Simulation summary

Rb$_{2}$K$_{3}$AgO$_{2}$Te [#25] by hybrid DFT (HSE06) => calculated smallest direct gap 2.632 eV
MgZrZn [#129] by DFT (r2SCAN) => density 5.139 g/cm³, mean distance to the nearest neighbour 2.849 Å, lattice constant a 3.136 Å, lattice constant c 11.89 Å, mean distance from the Zr site to its 13 nearest neighbours 3.144 Å
NbPt$_{2}$ [#139] by DFT (r2SCAN) => lowest optical phonon at the zone centre (negative if imaginary) 107.5 cm⁻¹
As2OSeS [#1], -1.6% biaxial strain in the (010) plane by r2SCAN+D3(BJ) => lattice constant a 4.293 Å, lattice constant b 5.569 Å, lattice constant c 8.895 Å, density 4.380 g/cm³, mean distance to the nearest neighbour 2.114 Å, shortest distance from As to its first shell of neighbours 1.790 Å